r2SCAN+rVV10 run on KAuIn₂S₄ in P3̄m1, No. 164, elements: metals finished: minimum site-exchange energy of two unlike atoms = 1.04 eV
PBE0 run on MgNiTa₄O₁₂ in Cmmm, No. 65 finished: largest site-resolved magnetic moment = 1.73 Bohr magnetons, Js = 0.00 T, magnetic energy difference ΔE = E_other − EFM (lowest-energy other order) = -3 meV per magnetic atom
DFT-r2SCAN run on Pb₂₆CrSe₂₇ in I4/mmm, No. 139 finished: shear modulus = 28 GPa, modulus of elasticity = 71 GPa
DFT-r2SCAN run on NiCu₂Sn₃ in P6₃/mmc, No. 194 finished: atomic volume = 18.0 A^3/atom
DFT-r2SCAN run on Sr₂V₂AsO₃ in P4/nmm, No. 129 finished: atomic volume = 15.3 A^3/atom
DFT-r2SCAN run on ScAg₃Hg₂(001) slab in C2/m, No. 12, slab: large finished: r²SCAN adsorption energy of H = 0.27 eV, r2SCAN Ead(CO) = -0.98 eV, difference in adsorption energy (H minus CO) at the r2SCAN level = 1.25 eV
DFT-r2SCAN run on Zn₂OH(OH) in Cmc2₁, No. 36 finished: ΔHf = -1.02 eV per atom
r2SCAN+rVV10 run on LiHg₂InS₄ in Pmn2₁, No. 31 finished: atomic volume = 24.0 A^3/atom
DFT-r2SCAN run on CsCuZrSe₂S(130) slab in Cmcm, No. 63 finished: surface energy per unit area = 0.31 J m⁻²
DFT-r2SCAN run on Ti2NbC2 in C2/c finished: ΔHf = -0.78 eV per atom
r2SCAN+rVV10 run on LiScTe₂ in R3̄m, No. 166 finished: crystallographic density Dx = 4.95 g/cm^3, decomposition energy ΔEd (compound minus competing phases) = 16 meV/atom, cohesive energy (E_coh) = 4.09 eV per atom
r2SCAN+rVV10 run on K₆YZr₄Se₁₀(0001) slab in R3̄m, No. 166 finished: surface energy per unit area = 0.28 J m⁻²
DFT-r2SCAN run on CuRhZrS4 in P4122 finished: shear modulus = 30 GPa, modulus of elasticity = 81 GPa
DFT-r2SCAN run on Li₆Hf₂TiN₆ in P3̄1m, No. 162 finished: bulk modulus = 143 GPa
DFT-r2SCAN run on RhCu₃Be₄ in P4/mmm, No. 123 finished: bulk modulus = 168 GPa
DFT-r2SCAN run on NiCo3Sn6Te6 in R-3, (10-11) surface finished: surface energy per unit area = 0.56 J m⁻²